r2SCAN gives ScGaO3 (C2/c) (at 300 K) a frequency at 50% cumulative lattice thermal conductivity for 100 nm grains of 99 cm^-1 and a frequency at 90% cumulative lattice thermal conductivity for 100 nm grains of 258 cm^-1.